When a C atom (in C5H5Hf; bonded to H, 2 C and Hf; one of 5 alike) of the adsorbed product of the step O-H* + (O)2Hf(C5H5)(NMe2)* → (O)3Hf(C5H5)* + HNMe2 (earlier: HfCp(NMe2)3 binds at O-H and loses NMe2 as HNMe2, then the grafted group loses NMe2 as HNMe2 to another O-H) on a-SiO2 (4.1 OH/nm²) (coverage = 0.69/nm2) is calculated with HSE06 ΔSCF on r2SCAN+rVV10 geometries (remark: its lab check passed, but had no case like this; one small patch, and a learned potential made the glass; the surface is metastable, as it has a lower form; the product may have lower forms), the C 1s core ionization energy (relative to the vacuum level of the surface with no adsorbate, calibrated using one experimental peak) is 290.72 eV.
When a C atom (bonded to 3 H and Hf, and to 3 Mo of the surface) of intact adsorbed HfCp2Me2 on clean Mo(110) (coverage = 0.89/nm2) is calculated with PBEsol ΔSCF on r2SCAN+rVV10 geometries (remark: its lab check passed, but had no case like this; partly dissociated, with a bond stretched by over 18%; at best metastable, as a reacted form is lower), the C 1s binding energy (referenced to the Fermi level, calibrated to one measured line) is 285.00 eV.
When a C atom (in C9H17HfN2O3; bonded to H, O and 2 C; one of 2 alike) of the adsorbed product of the step O-Hf(C5H5)(NMe2)2* + O3 → O-Hf(NMe2)2(C5H5O3)* (earlier: HfCp(NMe2)3 binds at O-H and loses NMe2 as HNMe2) on hydroxylated monoclinic HfO2(-111) surface (2.3 terminal OH/nm², 2.3 bridging OH/nm²) (coverage = 0.76/nm2) is calculated with PBEsol ΔSCF on r2SCAN+rVV10 geometries (remark: its lab check passed, but had no case like this; the product may have lower forms), the C 1s core ionization energy (relative to the vacuum level of the surface with no adsorbate, calibrated using one experimental peak) is 291.43 eV.
We ran PBEsol ΔSCF on r2SCAN+rVV10 geometries on a C atom (bonded to 2 H, O and C) of intact adsorbed BuOH on a-Al2O3 (7.2 OH/nm²) (coverage = 0.90/nm2) (remark: one small patch, and a learned potential made the glass; the surface is metastable, as it has a lower form) and found that its C 1s core ionization energy (relative to the vacuum level of the surface with no adsorbate, calibrated using one experimental peak) is 292.30 eV.